Calculated properties

Task: estimate the transition-state theory on rev-vdW-DF2//r2SCAN+rVV10 result for the etch step (*Ge)2(*GeH)SiH + HCl(g) → (*Ge)2SiHCl + *GeH2 (HCl breaking the Si-Ge dimer bond; Ge in place of three of the site's Si neighbours) on Si(100)-(2×1), with one H on each dimer atom (1.18 nm² cell) (remark: r2SCAN+rVV10 missed its lab check on barriers).
Answer: base-10 logarithm of the forward rate per unoccupied site in s⁻¹, from the gas at 1 Torr, 25 °C -14.7, base-10 logarithm of the forward rate per unoccupied site in s⁻¹, from the gas at 1 Torr, 250 °C -7.0, base-10 logarithm of the forward rate per unoccupied site in s⁻¹, from the gas at 1 Torr, 600 °C -2.8 and log10(k/s⁻¹) from the adsorbed state at 25 °C -8.2

Task: estimate the transition-state theory on RPBE//r2SCAN+rVV10 result for the etch step HCl(g) → Cl (on 1 W) + H (on 1 O) (HCl splitting its H-Cl bond, starting over W and O) on unmodified (001) face of monoclinic-phase WO3 (1.08 nm² supercell) (remark: not checked against measurements).
Answer: base-10 logarithm of the forward rate per unoccupied site in s⁻¹, from the gas at 1 Torr, 600 °C 0.8